First-principles data

According to rev-vdW-DF2//r²SCAN+rVV10, the reaction [C4H7O2]* + Hf(NMe2)4 → NMe2* + [C4H7O2]Hf(NMe2)3* (Hf(NMe2)4 = tetrakis(dimethylamido)hafnium) at a full inhibitor layer of butanoic acid (bound by nPrCOOH + OH* → C4H7O2* + H2O; 5.0 per nm²), less one molecule per cell, on amorphous HfO2 with 6.7 OH per nm² (1.19 nm² cell) (remark: not checked against measurements; one patch of a glass that a learned potential made) has an adsorbed-product state energy with respect to the isolated reactants of 2.13 eV.